| crystal | symmetry | theory | result |
|---|---|---|---|
| HgPd6Te2 | I4mm | DFT (r2SCAN) | formation energy -0.29 eV per atom |
| CALYO | Cmcm | DFT (r2SCAN) | magnetization M 0.00 μ_B/atom |
| Ac2NaCsO4 | R3m | r²SCAN, of the electrons alone, at long wavelengths | RI 1.878; double refraction 0.147 |
| NaTaO2F2 | Pnc2 | DFT (r2SCAN) | magnetization M 0.00 μ_B/atom |
| TlCs3F4 | Pm-3m | a calculation of effective masses (r²SCAN on HSE06's structure, without spin-orbit coupling) | smallest principal effective mass of holes 0.93 m_e; m_h* along the heaviest direction 0.93 m_e; vertical energy spacing from the valence band edge to the next band below 1.34 eV; minimum CB to CB+1 separation ΔE_min around the CBM 0.54 eV; closest approach in energy of the top valence band to the next lower band around the VBM 1.11 eV; r2SCAN mean effective mass m* of the heavier carrier type 0.93 m_e |
| AlPd2I | I4/mmm | r²SCAN, from the optical spectrum | Drude plasma frequency 2.93 eV |
| hexagonal lithium zinc antimonide | - | DFT (r2SCAN) | m_h* along the heaviest direction 0.73 m_e; vertical energy spacing from the valence band edge to the next band below 0.12 eV; minimum CB to CB+1 separation ΔE_min around the CBM 0.16 eV; closest approach in energy of the top valence band to the next lower band around the VBM 0.02 eV; average effective mass of the heavier carrier 0.29 m_e |
| InCuBaS3 | Cmcm | an independent-particle absorption spectrum (r²SCAN, shifted to HSE06's gap) | electronic contribution to the relative permittivity at the independent-particle level 6.75; zero-frequency birefringence at the independent-particle level 0.069; zero-frequency IPA refractive index n(0) 2.60; polarization anisotropy of the absorption onset 0.12 eV; theoretical energy of the absorption threshold above the fundamental gap 0.14 eV |